Calculated properties

[r2SCAN meta-GGA] monoclinic SrO6Br2 [C2/c]: ⟨d⟩ from the Sr site to its 10 NNs = 2.733 Å
[DFT (PBEsol)] monoclinic SrAuBiSe3 [P2_1/m]: ⟨d⟩ from the Sr site to its 10 NNs = 3.287 Å